First-principles data

According to PBE+D4, Al4Sb3Bi (#115) (on the lattice of Ga4Sb3Bi) has a theoretical smallest valence-to-conduction band gap at the same k-point of 1.073 eV.
According to AM05, cubic CsPbBr3 (Pm-3m) (-0.75% biaxial strain in the (001) plane) has a theoretical smallest valence-to-conduction band gap at the same k-point of 1.560 eV.